crystal; space group; method; ΔEf [eV per atom]; experiment
NaV₂F₅; Imm2; r2SCAN+U; -2.96; -
La₄Ti₃O₁₂; R3̄; DFT (PBE); -3.32; -
CeRh₂In; Fm3̄m; DFT (PBE); -0.61; -
Cs₂ThBr₆; Fm3̄m; HSEsol; -2.01; -
MoIBr₂; Cmcm; r2SCAN+U+rVV10; -0.73; -
wulfenite (lead molybdate); I4₁/a; DFT (r2SCAN); -1.98; formation enthalpy -1051.9 kJ/mol (wulfenite, 298.15 K)
CdInAlTe₄; Pc; DFT (r2SCAN); -0.54; -
CdV₂(P₂O₇)₂; P1̄; r2SCAN+U; -2.46; -